First-principles data

CuAu-I ordered InGaAs2 (space group P-4m2), Si on Ga's site next to interstitial H, In and Ga in alternate (001) planes (the real alloy is mostly random), charge 0, atom: As with 1 Si at 2.38 Å, 1 Ga at 2.49 Å and 2 In at 2.65 Å, 2.4 Å from the defect; r2SCAN; net Bader charge on As in the ground state: -0.79 e; As Bader charge variation ΔQ with respect to the perfect lattice: -0.10 e
non-crystalline Si3N4 with 4.3 surface NH2 and 4.3 surface NH per square nanometer, reaction Ru(tmm)(CO)3 → Ru(tmm)(CO)2* + CO (Ru(tmm)(CO)3 = tricarbonyl(trimethylenemethane)ruthenium) at a full inhibitor layer of benzoic acid (bound by PhCOOH + NH2* → C7H5O2* + NH3; 4.3 per nm²), less one molecule per cell,, 1.16 nm² cell; r2SCAN+rVV10 (remark: not checked against measurements; its edge-sharing tetrahedra may be unusually reactive; one patch of a glass that a learned potential made; the slab has a lower form); reaction energy with the products still adsorbed, referenced to the separated reactants: 1.65 eV; reaction energy from the separated reactants to the separated products: 1.83 eV
H* on Mo(110) with 1.7 pre-adsorbed C6H6* per nm², 1.75 nm² cell; rev-vdW-DF2; shortest interfacial H–Mo bond, adsorbate H to surface Mo: 1.93 angstrom
hydroxylated α-cristobalite SiO2(101) with 4.9 single silanols per nm², reaction O-Si(SiCl3)Cl2* + H2O + H2O → O-Si(SiCl3)Cl(OH)* + HCl + H2O (co-reactant's ligand exchange; following O-H* + Si2Cl6 → O-Si(SiCl3)Cl2* + HCl; the grafted Si is bonded to one O of the surface; SiCl3 = trichlorosilyl), 1.63 nm² cell; HSE06-D3(BJ)//r2SCAN+rVV10 (remark: r2SCAN+rVV10 missed its lab check on barriers); energy barrier measured from the adsorbed state: 0.70 eV; apparent activation energy (TS relative to the separated reactants): -0.45 eV; reverse barrier height with respect to the products in their adsorbed state: 0.19 eV; overall activation energy, largest rise from any state to a later one, with desorption included: 1.29 eV
Ga-Zn-O in the amorphous phase (Ga:Zn at. ratio 2:1), O atom (neighbours Ga at 1.87 Å (which has 3 O), Ga at 1.87 Å (4 O), Ga at 1.93 Å (4 O); 3.18 Å from the defect) at an O vacancy (charge +1; the missing O was bonded to 2 Ga and 1 Zn; nearest metals Zn at 1.9 Å, Ga at 1.9 Å, Ga at 2.5 Å, Ga at 3.1 Å and Ga at 3.2 Å); LAK on r2SCAN geometries (remark: a learned potential made the glass; this form is never the stable one in HSE06); s-projected atomic spin population (PAW sphere): 0.008 electrons; α minus β p-electron population in the atom's PAW sphere: 0.052 electrons
orthorhombic Co3B (tricobalt boride) (space group Pnma); r2SCAN+rVV10//rev-vdW-DF2 (remark: not checked against measurements); harmonic formation enthalpy at 298 K: -0.144 eV/atom
aqueous [Cu(NH3)3(H2O)2]²⁺, square pyramidal, doublet; B3LYP-D4/C-PCM with no outer waters; shortest bond length from Cu to ammonia: 2.017 Å; longest bond length from Cu to ammonia: 2.043 Å; shortest copper–water bond length: 2.109 angstrom; longest Cu–water bond distance: 2.301 angstrom
bare RuAl(110), C atom (bonded to 3 H and C) of intact adsorbed EtSH, coverage 1.00 per nm²; r2SCAN on r2SCAN+rVV10 geometries (remark: at best metastable, as a reacted form is lower; the hole is probably overscreened in this small cell); net Bader charge of the core-ionized carbon atom, core-hole charge included: -1.09 e; increase in the adsorbate's Bader electron population with the core hole (an overestimate of the charge transfer): 0.51